DFT results

## TiNiSnS3, point defect Bi_Sn in a sheet, 1 out of 6
mBEEF results
remark: doubtful: it includes the strain energy of another functional's geometry
ΔE_sub: -0.06 eV

## ilmenite-type magnesium titanate, point defect Pd_Mg, 1 out of 8
MS1 results
remark: doubtful: it includes the strain energy of another functional's geometry
ΔE_sub: 5.98 eV

## Bi2Al4O9 in Pbam, Co substituting for Al (6-fold site), 1 in 8
LDA results
remark: doubtful: it includes the strain energy of another functional's geometry
ΔE_sub: 5.50 eV

## Cu3TeS3F in R3m, point defect Se_Te, 1 out of 4
MS-B86bl results
remark: doubtful: it includes the strain energy of another functional's geometry
ΔE_sub: 0.34 eV

## Cd3Hg3S2Te4 in Pm, Cl substituting for Te (site 3 of 4), 1 in 8
MACE-MPA-0 (machine-learned potential) results
ΔE_sub: -0.75 eV

## WSi7C8 in Pm, point defect N_C (site 2 of 8), 1 out of 16
HSE06 results
remark: doubtful: it includes the strain energy of another functional's geometry
ΔE_sub: -0.32 eV

## tin disulfide in I4_1/amd, point defect Na_Sn, 1 out of 8
r2SCAN results
ΔE_sub: 1.56 eV

## MnPdNiAu in I-4m2, Pt substituting for Ni, 1 in 8
r²SCAN+rVV10 results
remark: doubtful: it includes the strain energy of another functional's geometry
ΔE_sub: -0.55 eV

## Ag2InSe2S in Cc, point defect Ga_In, 1 out of 6
r2SCAN results
ΔE_sub: -0.09 eV

## Cd3Hg2Se5 in Cm, point defect Sb_Se (site 3 of 5), 1 out of 15
r²SCAN+D3(BJ)-ATM results
ΔE_sub: 2.21 eV

## SrScPt2In in I-4m2, point defect Zr_Sc, 1 out of 5
PET-OMat-S (machine-learned potential) results
ΔE_sub: 0.46 eV

## Nb2WCN2 in P-6m2, point defect S_N, 1 out of 8
PET-MAD-S 1.6 (machine-learned potential) results
ΔE_sub: 1.97 eV

## LaYPt2 in Amm2, point defect Ca_La, 1 out of 6
optB88-vdW results
remark: doubtful: it includes the strain energy of another functional's geometry
ΔE_sub: 0.28 eV

## wolframite-type nickel molybdate, point defect Cr_Ni, 1 out of 4
r2SCAN results
remark: not the ground state
ΔE_sub: -2.18 eV

## W2MoGe3Si3 in Fmm2, point defect Al_Si (next to 1 Ge, 4 Mo, 4 Si and 1 W), 1 out of 12
PBEsol results
remark: doubtful: it relaxed to a cell whose proportions differ from the given one's by over 8%
ΔE_sub: 0.24 eV

## Rh5GaS8 in F222, point defect N_S (next to 1 Ga and 3 Rh), 1 out of 16
PBEsol results
ΔE_sub: 2.25 eV

## MgPd2Ga in P6_3/mmc, point defect Ge_Ga, 1 out of 8
r2SCAN results
ΔE_sub: 0.33 eV

## Pd5InGe in P4/mmm, point defect Cu_Pd (12-fold site), 1 out of 20
optPBE-vdW results
remark: doubtful: it includes the strain energy of another functional's geometry
ΔE_sub: 0.30 eV

## beta-molybdenum disilicide, point defect Ir_Si, 1 out of 18
r2SCAN results
ΔE_sub: 1.45 eV

## zinc germanate in I4_1/amd, point defect Sn_Ge, 1 out of 4
PET-OMat-S+D3(BJ) (machine-learned potential) results
ΔE_sub: 0.56 eV

## HfSnS2Te2 in Imma, point defect Bi_Te, 1 out of 8
LDA results
remark: doubtful: it includes the strain energy of another functional's geometry
ΔE_sub: 1.10 eV

## platinum(II) sulfide in P4_2/m, point defect Sn_S, 1 out of 16
r²SCAN+SOC results
remark: doubtful: it includes the strain energy of another functional's geometry
ΔE_sub: 2.30 eV

## tin ditelluride in Pa-3, point defect I_Te, 1 out of 16
LDA results
remark: doubtful: it includes the strain energy of another functional's geometry
ΔE_sub: -0.95 eV

## Mo4Co4GeSi3 in C2, As substituting for Si (site 1 of 2), 1 in 9
r2SCAN results
ΔE_sub: 2.19 eV

## BaTiS4 in C2/c, point defect Nb_Ti, 1 out of 8
LDA results
remark: doubtful: it includes the strain energy of another functional's geometry
ΔE_sub: 1.52 eV

## TiIr2 in C2/m, Ag substituting for Ir (next to 7 Ir and 5 Ti), 1 in 24
r2SCAN results
ΔE_sub: 1.79 eV

## Pd14ZnAs in Amm2, point defect Ag_Pd (site 1 of 7), 1 out of 28
PET-OMAD-S (machine-learned potential) results
ΔE_sub: -0.09 eV

## V6WSi in Pm-3, point defect Ti_V, 1 out of 24
PET-MAD-S 1.6 (machine-learned potential) results
ΔE_sub: 0.02 eV

## ScTaFe4 in F-43m, point defect Hf_Ta, 1 out of 4
r2SCAN results
ΔE_sub: -0.60 eV

## Ca3MgN in Pm-3m, point defect Bi_Mg, 1 out of 8
vdW-DF-cx results
remark: doubtful: it includes the strain energy of another functional's geometry
ΔE_sub: -2.77 eV

## Rb2MgMnF6 in Fm-3m, point defect In_Mg, 1 out of 4
vdW-DF results
remark: doubtful: it includes the strain energy of another functional's geometry
ΔE_sub: 5.13 eV

## stannite copper cadmium germanium sulfide, point defect Si_Ge, 1 out of 4
SG4 results
ΔE_sub: -0.84 eV